Calculated properties

transition-state theory on r2SCAN+rVV10 gives the reaction [C4H9S]* + MoO2Cl2 → Cl* + [C4H9S]MoO2Cl at a full inhibitor layer of butanethiol (bound by BuSH + OH* → C4H9S* + H2O; 5.5 per nm²) on hydroxylated (0001) surface of wurtzite ZnO with 5.6 bridging OH groups per nm² (A = 1.44 nm², P = 10 Pa) (remark: not checked against measurements; from a constrained structure, not a true saddle; the polar slab has an unscreened field; the top may be a constrained point on the way into the layer; with estimated vibrations) a log10 of the forward prefactor in s⁻¹ at 400 °C, with the adsorbed state as the initial state of 11.1. transition-state theory on r2SCAN+rVV10 gives the reaction [C4H9S]* + Hf(NMe2)4 → NMe2* + [C4H9S]Hf(NMe2)3 (Hf(NMe2)4 = tetrakis(dimethylamido)hafnium) at a full inhibitor layer of butanethiol (bound by BuSH → C4H9S* + ½ H2; 5.3 per nm²), less one molecule per cell, on W(110), with half a layer of O in threefold hollows (2×1) (1.70 nm² cell, gas at 10 Pa) (remark: not checked against measurements; from a constrained structure, not a true saddle; the reference layer relaxed to a lower form; with estimated vibrations) a log10 of the forward prefactor in s⁻¹ at 250 °C, with the adsorbed state as the initial state of 8.1 and a log10 of the surface reaction rate constant relative to the adsorbed state, k in s⁻¹, T = 250 °C of -20.3. transition-state theory on r2SCAN+rVV10 predicts that the reaction [C2H6N]* + Ru(EtCp)(NC4H4) → EtCp* + [C2H6N]Ru(NC4H4) (Ru(EtCp)(NC4H4) = (ethylcyclopentadienyl)(pyrrolyl)ruthenium) at a full inhibitor layer of bis(dimethylamino)dimethylsilane (bound by SiMe2(NMe2)2 → SiC4H12N* + C2H6N*; 1.1 per nm²) on TiN (100), bare (A = 1.78 nm², P = 10 Pa) (remark: not checked against measurements; from a constrained structure, not a true saddle; its electronic state is in doubt; with estimated vibrations) has a log10 of the forward prefactor in s⁻¹ at 250 °C, with the adsorbed state as the initial state of 13.1 and a log10 of the surface reaction rate constant relative to the adsorbed state, k in s⁻¹, T = 250 °C of -22.5. transition-state theory on r2SCAN+rVV10 gives the reaction HfCl4 → HfCl3* + Cl* at a full inhibitor layer of dichlorodimethylsilane (bound by SiMe2Cl2 + H* → SiC2H6Cl* + HCl; 3.3 per nm²), less one molecule per cell, on amorphous HfO2 surface bearing 6.7 OH groups per nm² (A = 1.19 nm², P = 10 Pa) (remark: not checked against measurements; an unconfirmed saddle; one patch of a glass that a learned potential made; with estimated vibrations) a log10 of the forward prefactor in s⁻¹ at 250 °C, with the adsorbed state as the initial state of 12.4 and a log10 of the surface reaction rate constant relative to the adsorbed state, k in s⁻¹, T = 250 °C of 1.1. transition-state theory on r2SCAN+rVV10 predicts that the reaction O-[C5H13O2Si]* + HfCl4 → O-HfCl3* + [C5H13O2Si]Cl at a full inhibitor layer of trimethoxy(propyl)silane (bound by Si(nPr)(OMe)3 + H* → SiC5H13O2* + CH4O; 2.0 per nm²) on OH-terminated a-WO3 (4.1 OH/nm²) as a model for tungsten native oxide (A = 1.46 nm², P = 10 Pa) (remark: not checked against measurements; from a constrained structure, not a true saddle; one patch of a glass that a learned potential made; with estimated vibrations) has a log10 of the forward prefactor in s⁻¹ at 250 °C, with the adsorbed state as the initial state of 13.1 and a log10 of the surface reaction rate constant relative to the adsorbed state, k in s⁻¹, T = 250 °C of -10.5. transition-state theory on r2SCAN+rVV10 predicts that the reaction MoO2Cl2 → MoO2Cl2* (in which the surface's Ge-Si bond parts) on 2×1 reconstruction of the Si0.5Ge0.5 (100) surface terminated with one hydrogen per dimerized atom (A = 1.22 nm², P = 10 Pa) (remark: this method missed its lab check on sticking probabilities; a spin crossing wasn't calculated; one random arrangement of the alloy; with estimated vibrations) has a log10 of the forward prefactor in s⁻¹ at 250 °C, with the adsorbed state as the initial state of 12.3 and a log10 of the surface reaction rate constant relative to the adsorbed state, k in s⁻¹, T = 250 °C of 3.4. transition-state theory on r2SCAN+rVV10 gives the reaction Ru(acac)2(CO)2 → Ru(acac)2(CO)* + CO (Ru(acac)2(CO)2 = bis(acetylacetonato)dicarbonylruthenium) on amorphous Al2O3 surface bearing 7.2 OH groups per nm² (A = 2.22 nm², P = 10 Pa) (remark: this method missed its lab check on sticking probabilities; a higher saddle may lie on the way; an unconfirmed saddle; an upper limit; one patch of a glass that a learned potential made; the slab has a lower form; with estimated vibrations) a log10 of the forward prefactor in s⁻¹ at 250 °C, with the adsorbed state as the initial state of 13.9 and a log10 of the surface reaction rate constant relative to the adsorbed state, k in s⁻¹, T = 250 °C of -6.1. transition-state theory on r2SCAN+rVV10 predicts that the reaction [C4H9S]* + Hf(MeCp)2Me2 → Me* + [C4H9S]Hf(MeCp)2Me (Hf(MeCp)2Me2 = dimethylbis(methylcyclopentadienyl)hafnium) at a full inhibitor layer of butanethiol (bound by BuSH → C4H9S* + ½ H2; 6.1 per nm²), less one molecule per cell, on clean (111) facet of Cu (A = 1.48 nm², P = 10 Pa) (remark: not checked against measurements; an inhibitor lifts off the surface, over an unknown barrier; from a constrained structure, not a true saddle; with estimated vibrations) has a log10 of the forward prefactor in s⁻¹ at 250 °C, with the adsorbed state as the initial state of 12.2 and a log10 of the surface reaction rate constant relative to the adsorbed state, k in s⁻¹, T = 250 °C of -27.3.